the gas-phase dissociative electron attachment e⁻ + BiPh → Bi + Ph⁻ was studied in CCSD(T)//ωB97X-D3(BJ) (remark: not checked against measurements), where its thermodynamic threshold (T = 0 K) equals 1.06 eV.

The reaction O-Ru(EtCp)* + N2H4 → O-Ru(NHNH2)* + EtCpH (co-reactant's ligand exchange; following O-H* + Ru(EtCp)(dmpd) → O-Ru(EtCp)* + Hdmpd; the grafted Ru is bonded to one O and one OH of the surface; dmpd = 2,4-dimethylpentadienyl) on alpha-cristobalite SiO₂ (101) surface, single silanol coverage 4.9 /nm² (1.63 nm² surface cell) was studied in r²SCAN+rVV10 (remark: not checked against measurements; the reference surface relaxed to a lower form), where its adsorption energy before reaction, E(adsorbed) − E(separated) equals -1.50 eV, its reaction energy ΔE, separated reactants → separated products equals 2.26 eV, its reaction energy at the most stable site found, from separated reactants to separated products equals 1.94 eV, its reaction energy ΔE, separated reactants → adsorbed products (before desorption) equals -0.35 eV and its desorption energy of the gas-phase product equals 2.61 eV.

Within rev-vdW-DF2, the reaction Co(iPr-dad)2* → Co(CH3CH(CH3)NCHCNCH(CH3)CH3)(iPr-dad)* + H* on Si-terminated CoSi2(111) (iPr-dad: 1,4-diisopropyl-1,4-diazabutadiene) is found to have a d(C–H) at the transition state for the bond being cleaved of 1.47 angstrom, a magnitude of the imaginary vibrational wavenumber at the saddle point, slab kept rigid of 1014 cm^-1, a net QTAIM charge on the adsorbate in the transition state of -0.26 e and a ZPE difference between transition state and initial state of -0.18 eV.

Within CCSD(T)//PBE0-D3(BJ), the gas-phase reaction ZnH(NMe2) → Zn(NMe2) + H is found to have a BDE at 298 K of 349.6 kJ mol⁻¹.

the elementary step CH₃N(CH)CH₃* → CH₃N(C)CH₃* + H* at the Al/Co-terminated (110) surface of CoAl was studied in RPBE//rev-vdW-DF2 (remark: the saddle is mainly another motion than the bond's breaking), where its forward barrier Ea,fwd, referenced to the adsorbed reactant equals 0.17 eV.

Within PBE0-D3(BJ), gaseous Zn(CH2SiMe3)Cl is found to have a coordination bond length Zn-C, central atom to ligand of 1.908 angstrom, a coordination bond length Zn-Cl, central atom to ligand of 2.092 angstrom, a partial charge on the central Zn from IAO population analysis of 1.24 e and a Bader charge of the central Zn atom of 0.93 e.

Au on Si's site next to interstitial F in diamond cubic Si in Fd-3m (net spin 0 μB at charge +2 and 1 μB at charge +1) was studied in HSE06 (remark: it has rearranged away from the named sites), where its (2+/+) charge transition level above the VBM equals 0.14 eV and its (2+/+) charge transition level below the CBM equals 1.00 eV.

Within r²SCAN, a freestanding 2.98 nm thick membrane with (100) surface orientation, made of tantalum in Im3̄m, no. 229 (18 atomic layers thick, [001] transport at 300 K, states projected onto atom-centered spheres) is found to have a fraction of the ballistic conductance carried by layer 7 from the top of 6.5 %, a fraction of the ballistic conductance carried by layer 8 from the top of 6.3 % and a fraction of the ballistic conductance carried by layer 9 from the top of 6.3 %.